r²SCAN+rVV10 gives PbK2S2 (space group P21/c, monoclinic) a DOS-weighted average of E − E_VBM over occupied S 3p states of -1.42 eV.